DFT results

At the r2SCAN+U+rVV10 level, MnNbO6P2 (P-6c2, No. 188) (remark: the magnetic order is undecided) shows a maximum atomic magnetic moment μ_max of 4.30 μB and a volume magnetization μ0M of 0.00 T.